Simulation summary

Task: estimate the PBEsol result for the potassium thallium chloride KTlCl2 [R3m, No. 160].
Answer: lattice constant a 4.337 Å and lattice constant c 22.85 Å

Q: What does PBEsol give for intermetallic La4PdZn [P4/mcc, No. 124]?
A: The lattice constant a is 7.395 Å and the lattice constant c is 6.041 Å.

Q: What does r2SCAN give for an antimony substitutional on tin (next to 3 Ge and 1 Si) in Si2GeSn [P3m1, No. 156] (1 in 12)?
A: The lattice constant a is 4.103 Å, the lattice constant c is 19.98 Å, the mean distance from the doped site to its 4 nearest neighbours is 2.626 Å and the change in volume per atom is 0.224 %.

Task: estimate the r2SCAN result for the zinc manganese tin oxide ZnMn2SnO6 [R3, No. 146].
Answer: lattice constant a 5.157 Å and lattice constant c 14.02 Å